r2SCAN run on GaRhRuHf in F-43m, cubic, +1.5% biaxial strain in the (001) plane (remark: without LO-TO splitting) finished: highest zone-center phonon frequency = 219 cm-1